Compound, Space group, System, Functional, Remark, Result
rock-salt thulium monoantimonide, -, -, GGA-PBE, -, N(E) within ~0.2 eV of EF 3.700 states/eV per atom; Fermi velocity averaged over the Fermi surface 1.065 10⁵ m/s; spin polarization near EF -84.86 %; highest spin moment of any atom 1.446 μ_B
orthorhombic Mo2GeSi3, "Amm2, #38", on the lattice of Ta2GeSi3, PW91, -, N(E) within ~0.2 eV of EF 0.146 states/eV per atom
RuCo, Pm, "+1.5% biaxial strain in the (001) plane, other dimensions held", GGA-PBEsol, -, N(E) within ~0.2 eV of EF 1.391 states/eV per atom; spin polarization near EF -11.30 %; highest spin moment of any atom 1.545 μ_B; E_strain 11.38 meV per atom; mean in-plane stress (negative in compression) 9.691 GPa
tetragonal Ba2RuSnO6, "P4/mmm, #123", -1% uniaxial strain along [100], GGA-PBE, -, N(E) within ~0.2 eV of EF 0.302 states/eV per atom; spin polarization near EF -63.74 %; highest spin moment of any atom 1.496 μ_B; E_strain 0.979 meV per atom; uniaxial stress σ (positive in tension) -2.220 GPa
trigonal WTaS3Se, "P3m1, #156", -, GGA-PBE, -, N(E) within ~0.2 eV of EF 0.406 states/eV per atom
MnFe2, P-3m1, -, revTPSS, -, N(E) within ~0.2 eV of EF 1.067 states/eV per atom; Fermi velocity averaged over the Fermi surface 3.092 10⁵ m/s; spin polarization near EF 51.47 %; highest spin moment of any atom 2.078 μ_B
monoclinic MnFe2Ni3, "P2/m, #10", -, r²SCAN, -, N(E) within ~0.2 eV of EF 0.582 states/eV per atom; spin polarization near EF -50.10 %; highest spin moment of any atom 3.439 μ_B
rhombohedral Au5Sn, "R32, #155", -1.5% biaxial strain in the (0001) plane, r²SCAN, -, N(E) within ~0.2 eV of EF 0.239 states/eV per atom
orthorhombic CaSe3, "Pmm2, #25", -, r²SCAN, doubtful, N(E) within ~0.2 eV of EF 0.158 states/eV per atom
hexagonal SiC (carborundum), "P6_3/mmc, #194", -, r²SCAN, -, N(E) within ~0.2 eV of EF 0.082 states/eV per atom; energy relative to the P63mc phase 859.9 meV per atom
Pt3Zn3Ge2, R3m, -, RPBE, -, N(E) within ~0.2 eV of EF 0.411 states/eV per atom
β-molybdenum digermanide, "I4/mmm, #139", +2.4% shear strain between [100] and [001], DFT-LDA, -, N(E) within ~0.2 eV of EF 0.258 states/eV per atom; Fermi velocity averaged over the Fermi surface 3.963 10⁵ m/s
hexagonal MoPBr, "P-6m2, #187", at 1.5 GPa, optB88-vdW, -, N(E) within ~0.2 eV of EF 1.004 states/eV per atom
tetragonal RuIr, "P4/mmm, #123", +0.75% shear strain between [001] and [110], GGA-PBE, -, N(E) within ~0.2 eV of EF 0.939 states/eV per atom; Fermi velocity averaged over the Fermi surface 6.664 10⁵ m/s; E_strain 0.676 meV per atom; shear stress 2.035 GPa
tetragonal MgCdTe2, "P4/mmm, #123", -, DFT-LDA, -, N(E) within ~0.2 eV of EF 0.281 states/eV per atom; Fermi velocity averaged over the Fermi surface 4.639 10⁵ m/s
PbSi4C2Ge3, R3m, -, r²SCAN, -, N(E) within ~0.2 eV of EF 0.219 states/eV per atom
LaNiBN, P4/nmm, +1.6% biaxial strain in the (110) plane, GGA-PBEsol, -, N(E) within ~0.2 eV of EF 0.443 states/eV per atom; E_strain 5.776 meV per atom; mean in-plane stress (negative in compression) 4.614 GPa
cubic TaAs (tantalum monoarsenide), "F-43m, #216", -, SCAN, -, N(E) within ~0.2 eV of EF 1.150 states/eV per atom; Fermi velocity averaged over the Fermi surface 3.064 10⁵ m/s
PdNi3Si2, P-3m1, at 4.5 GPa, GGA-PBEsol, -, N(E) within ~0.2 eV of EF 0.541 states/eV per atom
cubic ScAg2In, "Fm-3m, #225", -, r²SCAN, -, N(E) within ~0.2 eV of EF 0.377 states/eV per atom; Fermi velocity averaged over the Fermi surface 6.435 10⁵ m/s
orthorhombic CrMnO4, "Cmmm, #65", -2.25% uniaxial strain along [100], r²SCAN, -, N(E) within ~0.2 eV of EF 0.204 states/eV per atom; spin polarization near EF -96.32 %; highest spin moment of any atom 2.618 μ_B
orthorhombic HfMo2Si6, "C222, #21", -, r²SCAN, "doubtful: the average over energy may be far from the value at the Fermi level itself, and can even change the other way", N(E) within ~0.2 eV of EF 0.226 states/eV per atom
tetragonal Co2NiIn, "I4/mmm, #139", -, GGA-PBEsol, -, N(E) within ~0.2 eV of EF 1.316 states/eV per atom; Fermi velocity averaged over the Fermi surface 2.186 10⁵ m/s; spin polarization near EF -73.38 %; highest spin moment of any atom 1.335 μ_B
monoclinic SrCaCo4As4, "C2/m, #12", -, GGA-PBEsol, -, N(E) within ~0.2 eV of EF 0.621 states/eV per atom; spin polarization near EF 17.15 %; highest spin moment of any atom 0.623 μ_B
NiAs-type MoN, P63/mmc, +4.5% shear strain between [11-20] and [0001], DFT-LDA, -, N(E) within ~0.2 eV of EF 0.462 states/eV per atom; Fermi velocity averaged over the Fermi surface 6.921 10⁵ m/s; E_strain 19.16 meV per atom; shear stress 13.85 GPa
Ba2TaRuO6, P4/mmm, -, optB88-vdW, -, N(E) within ~0.2 eV of EF 0.356 states/eV per atom; spin polarization near EF -20.77 %; highest spin moment of any atom 0.548 μ_B
monoclinic ScBN2, "C2/m, #12", -, vdW-DF-cx, -, N(E) within ~0.2 eV of EF 0.116 states/eV per atom
α-MoB2, P6/mmm, -2% biaxial strain in the (0001) plane, GGA-PBE, -, N(E) within ~0.2 eV of EF 0.483 states/eV per atom; Fermi velocity averaged over the Fermi surface 6.571 10⁵ m/s
HfSnTe3S, Pm, +4.5% shear strain between [010] and [100], r2SCAN+rVV10, doubtful, N(E) within ~0.2 eV of EF 0.191 states/eV per atom
hexagonal ScRuP, "P-62m, #189", -, GGA-PBEsol, -, N(E) within ~0.2 eV of EF 0.320 states/eV per atom
PdCu5, C2/m, "+1.6% biaxial strain in the (010) plane, other dimensions held", PBE+SOC, -, N(E) within ~0.2 eV of EF 0.329 states/eV per atom
GeSn2, P-3m1, -, revPBE, -, N(E) within ~0.2 eV of EF 0.102 states/eV per atom